rhombohedral CaGaBSnO6 (#146); SevenNet-0 (machine-learned potential) (remark: doubtful: the cell and its end members may not have kept one structure); energy relative to the composition-weighted average of CaB2SnO6 and CaGa2SnO6 in their R-3 forms: 107.8 meV/atom